Calculated properties

| Compound | System | Functional | Remark | Relaxed depth of the Kr that stays below the host's highest atom, negative above it [angstrom] | Distance from the Kr that stays to the nearest H atom (after relaxing) [Å] | Number of bonds of the slab remaining broken among retained atoms, after relaxation | Newly formed bond count in the slab among the atoms that remain, after relaxation |
|---|---|---|---|---|---|---|---|
| (2×1)-reconstructed silicon (100) surface with one hydrogen atom bonded to each dimer atom | one impact of a neutral 25 eV Kr atom, incident along the normal, on a line that passes 1.92 Å from Si 1.2 Å below the top and 0.14 Å from Si 2.5 Å below the top, slab at 0 K | r2SCAN molecular dynamics | not checked against measurements; the slab is thin for this impact; not converged with the k-mesh; a longer run might end differently; one trajectory, not a mean | -3.2 | 3.37 | 6 | 8 |